DFT results

- F-43m 3C-SiC with O impurities filling 3.12% of the Si sites (N_O = 1.5×10²¹ cm⁻³), periodic array of neutral dopants, at the undoped r2SCAN lattice, site symmetry mm2, no spin-orbit coupling: LAK on r2SCAN geometries (remark: not checked against measurements) O contribution to the conduction band minimum 1.4 %, CBM exchange splitting ΔE$_{ex}$ (minority − majority) -0.018 eV